DFT results

Within r2SCAN+rVV10, monoclinic Cl8Pb3Rb2 (C2/m) is found to have a main component Vzz of the EFG tensor at Rb of -1.76 ×10²¹ V/m², a ηQ(Rb) of 0.11, an absolute value of eQV_zz/h at the rubidium nucleus of 5.68 MHz and a highest NQR transition frequency for Rb of 2.84 MHz.
Rb2CaMnBr6 (R-3) was studied in r2SCAN+U+rVV10, where its main component Vzz of the EFG tensor at Rb equals 1.50 ×10²¹ V/m², its ηQ(Rb) equals 0.00, its absolute value of eQV_zz/h at the rubidium nucleus equals 4.85 MHz, its highest NQR transition frequency for Rb equals 2.42 MHz, its main component Vzz of the EFG tensor at Ca equals 0.43 ×10²¹ V/m² and its ηQ(Ca) equals 0.00.
Within DFT-r2SCAN, Pb2NpTeO8 (P21/c) is found to have a main component Vzz of the EFG tensor at Pb of -22.5 ×10²¹ V/m², a ηQ(Pb) of 0.99, a main component Vzz of the EFG tensor at Te of -9.93 ×10²¹ V/m² and a ηQ(Te) of 0.34.
Within r2SCAN+rVV10, monoclinic AsCl6Rb3 (P2_1/c) is found to have a main component Vzz of the EFG tensor at As of 0.81 ×10²¹ V/m², a ηQ(As) of 0.24, an absolute value of eQV_zz/h at the arsenic nucleus of 6.09 MHz and a highest NQR transition frequency for As of 3.07 MHz.
Ba2LaTeO6 (I4/m) was studied in DFT-r2SCAN, where its main component Vzz of the EFG tensor at Ba equals -10.3 ×10²¹ V/m², its ηQ(Ba) equals 0.00, its absolute value of eQV_zz/h at the barium nucleus equals 58.6 MHz, its highest NQR transition frequency for Ba equals 29.3 MHz, its main component Vzz of the EFG tensor at La equals 0.36 ×10²¹ V/m² and its ηQ(La) equals 0.00.
Sr2Rh3PdSn4 (P-4m2) was studied in DFT-r2SCAN, where its main component Vzz of the EFG tensor at Sr equals 1.22 ×10²¹ V/m², its ηQ(Sr) equals 0.54, its absolute value of eQV_zz/h at the strontium nucleus equals 9.02 MHz, its highest NQR transition frequency for Sr equals 1.47 MHz, its main component Vzz of the EFG tensor at Pd equals 7.43 ×10²¹ V/m² and its ηQ(Pd) equals 0.00.
Within DFT-r2SCAN, orthorhombic MgRuSi2 (Cmcm) is found to have a main component Vzz of the EFG tensor at Mg of -2.76 ×10²¹ V/m², a ηQ(Mg) of 0.42, an absolute value of eQV_zz/h at the magnesium nucleus of 13.3 MHz, a highest NQR transition frequency for Mg of 3.86 MHz, a main component Vzz of the EFG tensor at Ru of 9.63 ×10²¹ V/m² and a ηQ(Ru) of 0.09.
Within DFT-r2SCAN, monoclinic Cu2GaZn3 (C2/m) is found to have a main component Vzz of the EFG tensor at Ga of 6.78 ×10²¹ V/m², a ηQ(Ga) of 0.58, an absolute value of eQV_zz/h at the gallium nucleus of 28.0 MHz and a highest NQR transition frequency for Ga of 14.8 MHz.
hexagonal BaGaO7YZn3 (P6_3mc) was studied in DFT-r2SCAN, where its main component Vzz of the EFG tensor at Zn equals -4.60 ×10²¹ V/m², its ηQ(Zn) equals 0.50, its absolute value of eQV_zz/h at the zinc nucleus equals 13.6 MHz, its highest NQR transition frequency for Zn equals 3.90 MHz, its main component Vzz of the EFG tensor at Ga equals 2.10 ×10²¹ V/m² and its ηQ(Ga) equals 0.00.
Within r2SCAN+rVV10, monoclinic C8H6O5Pb (P2_1/c) is found to have a main component Vzz of the EFG tensor at Pb of -13.8 ×10²¹ V/m² and a ηQ(Pb) of 0.29.
Within DFT-r2SCAN, trigonal O6SeSrV (P-31c) is found to have a main component Vzz of the EFG tensor at Sr of -4.27 ×10²¹ V/m², a ηQ(Sr) of 0.05, an absolute value of eQV_zz/h at the strontium nucleus of 31.5 MHz, a highest NQR transition frequency for Sr of 5.25 MHz, a main component Vzz of the EFG tensor at V of -8.03 ×10²¹ V/m² and a ηQ(V) of 0.24.
Within DFT-r2SCAN, hexagonal K3NaO9Re2 (P6_3/mmc) is found to have a main component Vzz of the EFG tensor at Na of -0.052 ×10²¹ V/m², a ηQ(Na) of 0.00, an absolute value of eQV_zz/h at the sodium nucleus of 0.130 MHz, a highest NQR transition frequency for Na of 0.065 MHz, a main component Vzz of the EFG tensor at Re of 14.8 ×10²¹ V/m² and a ηQ(Re) of 0.00.